Simulation summary

decomposition of surface-bound Co(CH2CHCH) to Co* and CH2CHCH* on Si-terminated CoSi2 (111) was studied in rev-vdW-DF2 (remark: the barrier may be too low, as DFT didn't follow the whole path), where its Co-C distance in the transition state (breaking bond) equals 3.26 Å, its magnitude of the transition state's imaginary frequency (rigid slab) equals 24 cm-1, its net Bader charge on the adsorbate in the transition state equals -1.02 e and its zero-point correction to the forward barrier equals -0.03 eV.
the reaction Co(C2H4)Cl* → CoCl* + C2H4* on Co(0001) was studied in rev-vdW-DF2, where its Co-C distance in the transition state (breaking bond) equals 2.64 Å, its magnitude of the transition state's imaginary frequency (rigid slab) equals 41 cm-1, its net Bader charge on the adsorbate in the transition state equals -0.47 e and its zero-point correction to the forward barrier equals 0.01 eV.
Within rev-vdW-DF2, the reaction Co(CO)2(NO)* → Co(CO)(NO)* + CO* on Co/Si-terminated CoSi(100) is found to have a Co-C distance in the transition state (breaking bond) of 2.35 Å, a magnitude of the transition state's imaginary frequency (rigid slab) of 104 cm-1, a net Bader charge on the adsorbate in the transition state of -0.59 e and a zero-point correction to the forward barrier of -0.01 eV.
the reaction Co(CO)3(NO)* → Co(CO)2(NO)* + CO* on Al/Co-terminated CoAl(110) was studied in rev-vdW-DF2, where its Co-C distance in the transition state (breaking bond) equals 1.95 Å, its magnitude of the transition state's imaginary frequency (rigid slab) equals 55 cm-1, its net Bader charge on the adsorbate in the transition state equals -1.54 e and its zero-point correction to the forward barrier equals 0.03 eV.